Task: estimate the MGGAC result for Ti3N4 (C2/m).
Answer: electron band mass 0.70 m₀

Q: What does MS0 give for ordered Na0.5Li0.5SnBr3 (R3, rhombohedral)?
A: The electron band mass is 0.81 m₀.

Task: estimate the r2SCAN+D3(BJ)-ATM result for KLaO2 (P6_3/mmc, hexagonal).
Answer: electron band mass 0.98 m₀

Q: What does BEEF-vdW give for Pb4SnSSe4 (R3m, rhombohedral)?
A: The electron band mass is 0.15 m₀.